Ga₂InScO₆ (space group Imm2) | HSE06 hybrid DFT | calculated E_gap 4.08 eV
CuCo₂Nb₃ (space group P4/mmm) | AM05 | calculated E_gap 0.00 eV
KN₃ (potassium azide) (space group R-3m), (11-20) surface, film thickness 4.1 Å | HSE06 hybrid DFT | calculated E_gap 5.05 eV
TiZrN(010) surface (space group C2/m), film thickness 6.3 Å | HSEsol | calculated E_gap 0.00 eV
ZrMgLi₂Se₄ (space group P2/m) | HSE06 hybrid DFT | calculated E_gap 1.24 eV
Cu₂PdPt(110) surface (space group Fm-3m), film thickness 4.2 Å | HSE06 hybrid DFT | calculated E_gap 0.00 eV
Pb₄TeSO₁₀ (space group Cm) | GW (G₀W₀@PBE) | calculated E_gap 3.64 eV
SnPb₄Te₅(100) surface (space group Immm), film thickness 4.5 Å | r2SCAN meta-GGA | calculated E_gap 1.19 eV; vs experimental value: Pb0.8Sn0.2Te (alloy, Fm-3m): band gap = 0.21 eV (300 K, p-type, near-surface region, from extrapolation of capacitance curve, electrolyte capacitance-voltage)
TaZr₄C₄(100) surface (space group I4/m), film thickness 14.5 Å | DFT (PBEsol) | calculated E_gap 0.00 eV
AgLi₂AsS₄(100) surface (space group I-42m), film thickness 8.3 Å | HSE06 hybrid DFT | calculated E_gap 1.96 eV
MnCr₅, slab model of the (100) surface, ~13 Å thick ({100} of the parent cubic lattice), outermost Cr replaced by Mo | DFT (PBEsol) | calculated E_gap 0.00 eV
CdI2-type CaI2 (space group P-3m1) | rVV10 | calculated E_gap 3.23 eV; vs experimental value: band gap = 6.0 eV
TaLaN₂O (space group Pmc2₁) | HSE06 hybrid DFT | calculated E_gap 2.08 eV; vs experimental value: TaLaN2O (perovskite): optical gap = 2.0 eV (powder, 298 K, diffuse reflectance onset)
RhSrO₄ (space group C2/c) | DFT-LDA | calculated E_gap 0.00 eV
Sn₂Pd₂Te₅Se₃ (space group P1) | DFT (PBEsol) | calculated E_gap 0.00 eV
PtSSe (space group C2/m), freestanding sheet, N = 2 layers | rVV10 | calculated E_gap 0.59 eV